| crystal | space group | theory | volume [A^3/atom] |
|---|---|---|---|
| Ba3AlO | Pm-3m | r2SCAN+rVV10 | 32.2 |